Simulation summary

Calculations on hydrogen interstitial close to the amorphous HfO2/amorphous InGaZnO4 interface (6.8 Å into the amorphous InGaZnO4 from interface 1, bonded to 1 O at charge +1, bonded to 1 O at charge -1) with HISS (remark: one site in one model; shallow levels aren't counted) yield a charge state stable throughout the band gap of amorphous InGaZnO4 of 1 e.

Calculations on substitutional Al on an Ga site with added H near the amorphous Al2O3/amorphous InGaZnO4 interface (6.3 Å into the amorphous InGaZnO4 from interface 1) with HISS (remark: one site in one model; shallow levels aren't counted; includes a wider rearrangement of the stack) yield a charge state stable throughout the band gap of amorphous InGaZnO4 of 1 e.

With HISS, we obtain for missing O atom near the interface of amorphous SiO2 with amorphous InGaZnO4 (1.5 Å into the amorphous SiO2 from interface 2, at a site bonded to 2 Si) (remark: one site in one model; shallow levels aren't counted; includes a wider rearrangement of the stack) a charge state stable throughout the band gap of amorphous InGaZnO4 of 2 e.